First-principles data

According to ωB97X-D3(BJ), the complex of Al(C2H5)2(CH3) with Zn(C2H5)(CH3) formed when Al(C2H5)(CH3)2 and Zn(C2H5)2 exchange ligands in the gas phase (singlet) has a Zn-C distance (bond that the reaction forms) of 2.12 Å and a Zn-C Mayer bond order (bond that the reaction forms) of 0.62.